crystal	space group	case	theory	cell volume per atom [Å³ per atom]
ordered Al₀.₇₅Ga₀.₂₅P₀.₂₅As₀.₇₅	Cm, No. 8	-	GFN1-xTB (tight binding)	22.0
TaW2Ru	Fm-3m	-	OFR2	15.6
ordered TaW₀.₅Mo₀.₅N₂	P3m1, No. 156	-	PET-OMAD-S (machine-learned potential)	10.3
Nb₃Co₂Rh	Cm, No. 8	at 12 GPa	GGA-PBEsol	13.6
Cu₂HgPbSe₂Te₂	C2, No. 5	-	MACE-MPA-0 (machine-learned potential)	29.2
SnSi8C	R3m	-	HSE06	19.3
Rb4O8ICl3	Imm2	+2% uniaxial strain along [010]	r²SCAN	20.7
In7P3As3Sb	Imm2	-	PET-OMAD-S (machine-learned potential)	27.8